[DFT (PBEsol)] Li2PdIn (2 2 1) (F-43m): E_surf = 0.93 J m-2
[r²SCAN+rVV10] Ba5Sb2O2 (1 0 0) (Ima2): E_surf = 0.50 J m-2
[r2SCAN meta-GGA] K2Zn3O4 (C2/c), (110) surface: E_surf = 0.49 J m-2
[r2SCAN meta-GGA] Fe2TeO6 (1 0 1) (P42/mnm): E_surf = 1.16 J m-2